DFT results

Within HSE, YNpSb₂ (yttrium neptunium antimonide) (space group P4/mmm) (remark: doubtful: the cell isn't fully relaxed) is found to have a calculated band gap of 0.00 eV.
Within r²SCAN, La substituting for Ba (La_Ba) (next to 4 Ag and 3 Cu) in intermetallic Ba₂AgCu (space group Pmc2₁) (1 in every 16 substituted) is found to have a D(E) averaged from about 0.4 eV below to about 0.4 eV above EF of 0.715 states/eV per atom.
Within OFR2, the (11-20) surface of MgZn4S3Te2 (space group R3m) (4.0 Å film) is found to have a calculated min. direct gap of 3.006 eV.
The (1 1 0) facet of ordered GeS₀.₅Te₀.₅ (space group P2₁/m) (16.4 Å slab) was studied in HSE, where its ionization potential equals 5.06 eV.
Ca5Ag4Zn (space group P4/mmm) was studied in HSE, where its D(E) averaged from about 0.2 eV below to about 0.2 eV above EF equals 0.626 states/eV per atom.
Within r2SCAN+D3(BJ), a 2D sheet of Hf₃Zr₂S₆Te₄ (space group Cm) (layer number N = 1) is found to have a formation enthalpy of -1.44 eV/atom.
The (101̄0) facet of MnHfSb₂ (manganese hafnium antimonide) (space group P3̄m1) (10.3 Å slab) was studied in r²SCAN, where its D(E) averaged from about 0.2 eV below to about 0.2 eV above EF equals 0.461 states/eV per atom, its degree of spin polarisation around EF equals 9.85 % and its largest single-site spin moment (m_max) equals 3.871 Bohr magnetons.
intermetallic TaRuCo₂ (space group I4/mmm) was studied in MACE-MPA-0 (machine-learned potential), where its shear modulus (VRH average) equals 96.47 GPa, its E_Hill equals 254.2 GPa, its C11 equals 321.5 GPa, its C12 equals 205.4 GPa, its C13 equals 181.2 GPa and its C33 equals 314.8 GPa.
intermetallic Nb₅Ru (space group P4/mmm) was studied in GGA-PBEsol (remark: without LO-TO splitting), where its highest-frequency Γ mode without LO–TO splitting equals 250 cm^-1.
A neutral Cd vacancy (V_Cd) (site 1 of 2) in CdZn₂O₃ (cadmium zinc oxide) (space group Pm) (24-atom host supercell) was studied in DSH (remark: doubtful), where its calculated largest energy gap near the Fermi level equals 1.579 eV.
The (100) surface of NaAg2AsO4 (space group I-42m) (7.4 Å film) was studied in r2SCAN+D3(BJ)-ATM, where its EA equals 5.13 eV.
Nb substituting for Ti (Nb_Ti) (site 1 of 5) in Ti₅Ta₃N₄ (titanium tantalum nitride) (space group P4mm) (1 in every 20 substituted) was studied in BEEF-vdW, where its D(E) averaged from about 0.4 eV below to about 0.4 eV above EF equals 0.726 states/eV per atom.